Simulation summary

According to r2SCAN+rVV10, tetraisopropoxohafnium adsorbed on a full inhibitor layer of acetic acid (bound by AcOH + OH* → C2H3O2* + H2O; 6.7 per nm²), less one molecule per cell, on amorphous HfO₂ with 6.7 OH/nm² (supercell area of 1.19 nm²) (remark: not checked against measurements; a better pose may have been missed; crowded by its periodic images; one patch of a glass that a learned potential made) has an adsorption energy of the intact molecule, negative when bound of -0.87 eV.

At the optB88-vdW//r2SCAN+rVV10 level, tricarbonyl(trimethylenemethane)ruthenium adsorbed on a full inhibitor layer of (dimethylamino)dimethyl(3,3,3-trifluoropropyl)silane (bound by SiMe2(C2H4CF3)(NMe2) → SiC7H15NF3* + ½ H2; 1.9 per nm²), less one molecule per cell, on clean Ru(0001) surface (supercell area of 1.57 nm²) (remark: not checked against measurements) shows an adsorption energy of the intact molecule, negative when bound of -1.10 eV.

According to r2SCAN+rVV10, (cyclopentadienyl)tris(dimethylamido)hafnium adsorbed on a full inhibitor layer of (dimethylamino)dimethyl(octyl)silane (bound by SiMe2(nOct)(NMe2) + H* → SiC10H23* + C2H7N; 2.8 per nm²), less one molecule per cell, on amorphous SiO2 with 4.1 OH per nm² (1.45 nm² cell) (remark: not checked against measurements; a better pose may have been missed; one patch of a glass that a learned potential made; the reference layer relaxed to a lower form; the slab has a lower form) has an adsorption energy of the intact molecule, negative when bound of -0.84 eV.

At the optB88-vdW//r2SCAN+rVV10 level, H2 adsorbed on Si(100)-(2×1), with one H on each dimer atom, carrying the product of Si-H* + Ru(dmpd)2 → Si-Ru(dmpd)* + Hdmpd (with further changes of bonds) (supercell area of 1.18 nm²) (remark: not checked against measurements; includes a rearrangement of the surface; the precursor's own reaction is doubtful) shows an adsorption energy of the intact molecule, negative when bound of -0.11 eV.

At the rev-vdW-DF2//r2SCAN+rVV10 level, MoCl5 adsorbed on a full inhibitor layer of p-toluidine (bound by toluidine → C7H8N* + ½ H2; 5.6 per nm²) on clean TiN (100) facet (supercell area of 1.78 nm²) (remark: not checked against measurements; the adsorbed precursor is ionized, so this holds only at about one per cell) shows an adsorption energy of the intact molecule, negative when bound of -1.01 eV.

According to r2SCAN+rVV10, HfCl4 adsorbed on a full inhibitor layer of FC6H4NH2 (bound by FC6H4NH2 → C6H5NF* + ½ H2; 2.7 per nm²), less one molecule per cell, on clean W(110) surface (supercell area of 1.48 nm²) (remark: not checked against measurements) has an adsorption energy of the intact molecule, negative when bound of -1.97 eV.

According to optB88-vdW//r2SCAN+rVV10, tricarbonyl(trimethylenemethane)ruthenium adsorbed on a full inhibitor layer of p-toluidine (bound by toluidine → C7H8N* + ½ H2; 4.0 per nm²), less one molecule per cell, on clean Cu(111) surface (supercell area of 1.48 nm²) (remark: not checked against measurements) has an adsorption energy of the intact molecule, negative when bound of -0.79 eV.

At the optB88-vdW//r2SCAN+rVV10 level, tetrakis(dimethylamido)hafnium adsorbed on a full inhibitor layer of octylphosphonic acid (bound by OctPO3H2 + NH2* → PC8H18O3* + NH3; 4.3 per nm²), less one molecule per cell, on amorphous Si₃N₄ with surface densities of 4.3 NH₂ and 4.3 NH per nm² (supercell area of 1.16 nm²) (remark: not checked against measurements; one patch of a glass that a learned potential made; the reference layer relaxed to a lower form; the slab has a lower form) shows an adsorption energy of the intact molecule, negative when bound of -0.93 eV.

According to r2SCAN+rVV10, MoO2Cl2 adsorbed on a full inhibitor layer of CF3C2H4SH (bound by CF3C2H4SH → C3H4SF3* + ½ H2; 5.9 per nm²) on bare Mo(110) (1.54 nm² cell) (remark: not checked against measurements; it binds more strongly between the inhibitors) has an adsorption energy of the intact molecule, negative when bound of -0.33 eV.

According to HSE06-D3(BJ)//r2SCAN+rVV10, methoxo(methyl)bis(methylcyclopentadienyl)hafnium adsorbed on F-terminated amorphous Al₂O₃ (7.2 F nm⁻²) (supercell area of 2.22 nm²) (remark: not checked against measurements; one patch of a glass that a learned potential made; the slab has a lower form) has an adsorption energy of the intact molecule, negative when bound of -2.33 eV.

According to rev-vdW-DF2//r2SCAN+rVV10, MoOF4 adsorbed on clean distorted cubic-phase TaN(100) (supercell area of 1.54 nm²) (remark: not checked against measurements; a structure isn't fully relaxed; its electronic state is in doubt; the ideal slab's distortion is peculiar to this cell) has an adsorption energy of the intact molecule, negative when bound of -5.60 eV.

According to optB88-vdW//r2SCAN+rVV10, tricarbonyl(trimethylenemethane)ruthenium adsorbed on a full inhibitor layer of bis(dimethylamino)dimethylsilane (bound by SiMe2(NMe2)2 + H* → SiC4H12N* + C2H7N; 2.0 per nm²), less one molecule per cell, on native oxide of molybdenum, modeled as amorphous MoO₃ with 4.1 OH per nm² (supercell area of 1.46 nm²) (remark: not checked against measurements; one patch of a glass that a learned potential made; the reference layer relaxed to a lower form) has an adsorption energy of the intact molecule, negative when bound of -1.15 eV.